compound; symmetry; system; functional; mean atomic volume [Å^3/atom]
CdSnSTe; Pmm2; -; DFT (PBEsol); 27
ordered Si0.5Ge0.5; No. 95; -1.2% uniaxial deformation along [001]; DFT (PBEsol); 21